Mg2Hg2STe3 in Pmm2 by HSE06@PBE -> calculated VBM–CBM gap 1.14 eV
Th2SbN2 in I4/mmm, (001)-plane biaxial strain: -3%, cell clamped out of plane by r2SCAN -> calculated VBM–CBM gap 0.00 eV
TeMoO6 in P4mm, on the lattice of WMoO6 by PBE+U -> calculated VBM–CBM gap 0.33 eV
AlInGa4As6 in Cm, +2.4% biaxial strain in the (001) plane by PBE0@PBE (remark: doubtful: a single step from semilocal orbitals may not be sound here) -> calculated VBM–CBM gap 1.33 eV
Cs2SeBr6 in Fm-3m by SCAN -> calculated VBM–CBM gap 2.15 eV
AuGaSSe in P-6m2 by optB88-vdW -> calculated VBM–CBM gap 0.00 eV
TiMoAl6 in P4/mmm, -3.6% biaxial strain in the (001) plane, other dimensions held by PBEsol -> calculated VBM–CBM gap 0.00 eV
PbSi3C3Sn in P3m1, (0001)-plane biaxial strain: +1.6%, cell clamped out of plane by optB88-vdW -> calculated VBM–CBM gap 0.00 eV
TiSeS in P3m1 by LDA (VWN) -> calculated VBM–CBM gap 0.00 eV
HfZrO4 in P-4m2 by PBEsol -> calculated VBM–CBM gap 4.21 eV
InAl3N4 in P3m1 by HSE06 -> calculated VBM–CBM gap 2.47 eV
AlNbO4 in Imm2, under biaxial strain of +2% in the (001) plane by HSE06@PBE -> calculated VBM–CBM gap 5.68 eV